Simulation summary

Calculations on the (010) surface plane of ordered In₀.₂₅Ga₀.₇₅P₀.₂₅As₀.₇₅ in P1 (4.0 Å film) with HSE06 yield a mean distance to the nearest neighbour of 2.383 Å, a distance between the film's outermost nuclei of 2.699 Å and a shortest distance between two atoms of 2.292 Å. Calculations on the (100) surface of KLiCrO4 in I-4 (5.5 Å film) with HSE06 yield a mean distance to the nearest neighbour of 1.807 Å, a distance between the film's outermost nuclei of 3.762 Å and a shortest distance between two atoms of 1.617 Å. With HSE06+D3, we obtain for a freestanding sheet of ordered MgBr₀.₅I₁.₅ in Pm (1 layer) a mean distance to the nearest neighbour of 2.807 Å, a height between the outermost atoms of 3.404 Å, a lattice constant a of 4.086 Å and a lattice constant b of 7.052 Å. With PBEsol, we obtain for a (11-20) film of TiMoC (about 8 Å thick, with Al for the outermost Ti) a mean distance to the nearest neighbour of 2.029 Å, a height between the outermost atoms of 6.023 Å and a distance from a replaced site to the nearest atom of the rest of the film of 2.055 Å.